DFT results

* interstitial H in amorphous InGaZnO4, 168-atom sample no. 2: HSE06 (relaxed in HSE06) + transition-state theory with r2SCAN prefactors (remark: a learned potential made the glass; the activation energy is too high, to judge by measurements) effective activation energy of defect diffusion, charge state +1, 100 to 400 °C 1.09 eV, log10 of the frequency factor D<sub>0</sub> for diffusion in cm²/s, charge +1, 100–400 °C -2.0